Computed values

| Crystal | Space group | System | Functional | Remark | Result | measured |
|---|---|---|---|---|---|---|
| In2AlNSb2 | P3m1 | - | PBEsol | - | elastic constant C33 113.6 GPa; elastic constant C44 17.94 GPa; Drude plasma energy (mean over directions) 2.251 eV; Drude plasma energy (in the basal plane) 2.503 eV; Drude plasma energy (along c) 1.633 eV; resistivity times mean free path, ρλ (mean over directions) 53.76 10⁻¹⁶ Ω m² | - |
| SrAg2O2 | P-3m1 | - | HSE06 | - | shear modulus (Hill average) 32.76 GPa; Young's modulus (Hill average) 87.03 GPa; elastic constant C11 135.4 GPa; elastic constant C12 58.63 GPa; elastic constant C13 71.34 GPa; elastic constant C33 94.57 GPa | - |
| In2BiSb | P-4m2 | - | PET-OMat-S (machine-learned potential) | - | energy of mixing from InSb and InBi in the F-43m structure 1.234 meV/atom | - |
| VNi | P21/m | +0.8% uniaxial strain along [010] | LDA | - | volume 11.2 Å³/atom | - |
| YScSeS | Cm | - | PBEsol | - | density of states within about 0.4 eV of the Fermi level 0.317 states/eV per atom; shear modulus (Hill average) 56.31 GPa; Young's modulus (Hill average) 141.0 GPa; highest zone-centre vibration of the computed cell 355.5 cm⁻¹; energy of mixing from Sc2SeS and Y2SeS in the R3m structure 20.09 meV/atom; Poisson's ratio (Hill average) 0.252 | - |
| Ga2Si2O7 | C2/m | - | TASK | - | computed band gap 5.81 eV | - |
| HfTiZn2 | P4mm | - | r2SCAN+SOC | - | energy of formation -0.16 eV/atom | - |
| Ba3FeBi2O9 | P-3m1 | at 1.5 GPa | PBEsol | without LO-TO splitting | top optical phonon 541 cm-1 | - |
| In3GaAsSb3 | R3m | - | HSE06 | - | volume 31.9 Å³/atom | - |
| RuGe | R-3m | - | r2SCAN | - | volume 16.0 Å³/atom | - |
| Hf3VSi4 | Pmmm | on the lattice of Ti3VSi4 | HSE06 | - | density of states within about 0.2 eV of the Fermi level 0.336 states/eV per atom | - |
| Zr2TaNb5S12 | P1 | - | TM | - | computed band gap 0.38 eV | - |
| TiS3 | Cmcm | -0.75% biaxial strain in the (010) plane | r2SCAN+D3(BJ) | - | lattice constant a 4.937 Å; lattice constant b 17.73 Å; lattice constant c 3.374 Å; density 3.240 g/cm³; mean distance to the nearest neighbour 2.241 Å; shortest distance from S to its first shell of neighbours 2.034 Å | unstrained TiS3 (P21/m): density 3.25 g/cm³ (x-ray) |
| MgScAu2Si2 | P-6m2 | - | HSE06 | - | density of states within about 0.2 eV of the Fermi level 0.287 states/eV per atom; shear modulus (Hill average) 58.16 GPa; Young's modulus (Hill average) 148.3 GPa; elastic constant C11 220.7 GPa; elastic constant C12 91.91 GPa; elastic constant C13 60.80 GPa | - |
| In5As4P | Imm2 | - | PBEsol | - | bulk modulus 58 GPa | - |
| Al4P3As | R3m | -0.5% biaxial strain in the (0001) plane | HSE06 | - | computed band gap 1.98 eV | - |